Calculated properties

Q: What does HSE06 hybrid DFT give for a Si dangling bond (backed by three Si) near the interface of HfO2/SiO2 on Si(001) (model 2) (0.6 Å into the Si from interface 4, the lower (001) face of Si against SiO2) (remark: one site in one model; shallow levels aren't counted)?
A: The charge state of lowest formation energy with EF at the silicon valence band edge is 0.00 e and the thermodynamically stable charge state for EF at the Si CBM is -1 e.